Pb4SnSeTe4 (R-3m), (11-20) surface, 9.0 Å film; r2SCAN; electron affinity: 3.72 eV
CuHgSI (010) (Pna21, #33), 8.3 Å thin film; r2SCAN; electron affinity: 4.12 eV
Cu2InAlSe4 (100) (I-42m, #121), 11.3 Å thin film; vdW-DF2; electron affinity: 4.49 eV
ordered Sc0.75In0.25N (001) (Pmmn, #59), 12.7 Å thin film; HSE12; electron affinity: 3.87 eV
BeGeN2 (010) (Pna21, #33), 5.9 Å thin film; r2SCAN+rVV10; electron affinity: 3.46 eV
ScBiSe3 (010) (P21/m, #11), 7.9 Å thin film; WC; electron affinity: 4.22 eV
Ag2GaBS4 (100) (I-4, #82), 8.2 Å thin film; r2SCAN+rVV10; electron affinity: 3.99 eV
MgAl2GeN4 (100) (I-42m, #121), 11.3 Å thin film; r2SCAN; electron affinity: 5.77 eV
Li5ReN4 (010) (Pmmn, #59), 13.4 Å thin film; PBEsol; electron affinity: 1.58 eV
BSe (P-3m1), sheet, 2 layers; rVV10; electron affinity: 3.07 eV
CaSn2Te3 (P-3m1), (10-10) surface, 15.4 Å film; TASK; electron affinity: 3.46 eV
discandium trisulfide (10-10) (R-3c, #167), 3.7 Å thin film; r2SCAN+rVV10; electron affinity: 3.94 eV
KSrRhH6 (110) (F-43m, #216), 8.1 Å thin film; LDA; electron affinity: 2.23 eV
HfPdSi (010) (P21/m, #11), 3.9 Å thin film; rev-vdW-DF2; electron affinity: 4.54 eV
Rb2PdBr4Cl2 (I4/mmm), (101) surface, 5.9 Å film; TASK; electron affinity: 5.09 eV
Cu2HfSe2Te (C2/m), (110) surface, 11.5 Å film; r2SCAN+rVV10; electron affinity: 4.42 eV
ZnBi2F12, neutral F vacancy (V_F) (site 1 of 6) in a sheet, 30 atoms per supercell; r2SCAN (remark: doubtful); electron affinity: 8.25 eV
As2O3, Ge substituting for As (site 2 of 2) in a sheet, 1 in 8; PBEsol (remark: doubtful); electron affinity: 4.92 eV
InGa4Sb5 (Imm2), (100) surface, 4.4 Å film; HSE06; electron affinity: 3.67 eV
MoSeTe, Te-site P (P_Te) in a sheet, on 1 of 12 sublattice sites; r2SCAN (remark: doubtful); electron affinity: 4.85 eV
HfSe2 (R-3m), sheet, 4 layers; SCAN; electron affinity: 5.09 eV
bismuth cobaltate (100) (Pnma, #62), 10.9 Å thin film; r2SCAN+rVV10; electron affinity: 4.60 eV
SnGe5 (010) (P21/m, #11), H-terminated 8.2 Å slab; r2SCAN+rVV10; electron affinity: 3.45 eV
Rb2HOBr (P21/m), (010) surface, 4.4 Å film; HSE06; electron affinity: 1.29 eV